Simulation summary

formula	space group	system	theory	result
Bi2Se2IBr	Pm	+0.8% uniaxial strain along [001]	HSE06+D3	cell volume per atom 34.7 Å³/atom
Cu2GaAl2	P-3m1	-	GGA-PBEsol	second-order elastic constant C33 218.8 GPa; second-order elastic constant C44 44.75 GPa; ħω_p (directional average) 6.824 eV; intraband plasma frequency ωp (E ∥ ab) 7.297 eV; ħω_p,c 5.765 eV; direction-averaged ρλ 10.74 10⁻¹⁶ Ω m²